Simulation summary

- InO2F4 [C2/m]: r2SCAN+rVV10 (remark: has imaginary modes) most imaginary phonon frequency -83 cm^-1, maximum phonon frequency 1795 cm^-1
- N2TeSe2 [C2/m]: r2SCAN+rVV10 (remark: has imaginary modes) most imaginary phonon frequency -19 cm^-1, maximum phonon frequency 2398 cm^-1
- Al2GeO [I-42d]: r²SCAN (remark: has imaginary modes) most imaginary phonon frequency -55 cm^-1
- V2Sr4O9 [P-3c1]: r²SCAN (remark: has imaginary modes) most imaginary phonon frequency -86 cm^-1, maximum phonon frequency 744 cm^-1